DFT results

formula, symmetry, functional, calculated E_onset − E_g [eV], direct absorption onset at α = 10 μm⁻¹ [eV], α_direct at λ = 589 nm [per μm], limiting efficiency of a 0.5-micrometre-thick solar cell based on the direct absorption spectrum [%]
Ca₃Cr₂O₇, No. 139, r2SCAN+U shifted to the HSE06 gap, 0.28, 2.63, 0.00, 10.1
LiTlMoBr6, P-3, r2SCAN+U+rVV10 shifted to the HSE06 gap, 0.05, 0.96, 7.5, 28.4